Simulation summary

Q: What does MACE-MPA-0 (machine-learned potential) give for VWN2 in P-6m2?
A: The isotropic shear modulus μ (Hill approximation) is 152.2 GPa, the VRH Young's modulus is 399.8 GPa, the c11 is 644.6 GPa, the c12 is 302.2 GPa, the c13 is 190.7 GPa and the c33 is 578.5 GPa.

Q: What does HSE06 give for In substituting for Si (site 5 of 5) in PbGeSi14 in P-42m (1 in 28)?
A: The computed HOMO-LUMO energy gap ΔEHL is 0.000 eV and the maximum local spin moment is 0.084 Bohr magnetons.

Task: estimate the PBEsol+U result for substitutional Sb on the Mn site (Sb_Mn) in MnS in #166 (substitution level 1/14).
Answer: total spin moment per cell 4.01 Bohr magnetons and maximum local spin moment 4.494 Bohr magnetons

Task: estimate the PBE0 result for TiSiO4 in I41md (remark: doubtful: it includes the strain energy of another functional's geometry).
Answer: ΔH_mix relative to TiO2 (P42/mnm) and SiO2 (P42/mnm) 85.63 meV/atom

Task: estimate the PBEsol result for the (001) surface of AlSc2N3 in I4/mmm (19.6 Å film).
Answer: CBM depth below vacuum 2.82 eV

Task: estimate the PBE result for a neutral vacancy on the W sublattice (V_W) (site 2 of 3) in TaW3GeSi7 in #8 (36-atom cell, μi = μi(pure element)).
Answer: E_form 3.23 eV

Q: What does r2SCAN give for Li2RhPtGa4 in #166?
A: The average volume per atom is 13.9 Å³/atom.

Q: What does PBE give for Sr substituting for Ca in CaZn2Sb2 in P-3m1 (1 in 6)?
A: The mean density of states in a window of roughly ±0.4 eV centred on EF is 0.064 states/eV per atom.

Task: estimate the PBEsol result for a neutral vacancy on the Ni sublattice (V_Ni) in NiAl2 in #139 (supercell size: 27 atoms, chemical potential limit: Ni-rich).
Answer: E_form 1.83 eV

Task: estimate the PET-OMat-S (machine-learned potential) result for AgCu4Al5 in Cm.
Answer: wavenumber of the lowest-lying optical phonon at the Brillouin zone centre (negative if imaginary) 80.07 cm^-1

Task: estimate the PBE result for substitutional P on the C site (P_C) (site 1 of 3) in Ta4VC5 in #166 (dopant: P, 20%).
Answer: mean density of states in a window of roughly ±0.4 eV centred on EF 0.541 states/eV per atom

Q: What does LDA give for a free-standing 2D crystal of Ta2WS6 in #8 (2L)?
A: The computed band-gap energy is 0.00 eV.